yttrium orthoaluminate perovskite, C substituting for O (5-fold site), 1 of 24 replaced by AM05 (remark: doubtful: it includes the strain energy of another functional's geometry) → substitution energy 9.5 eV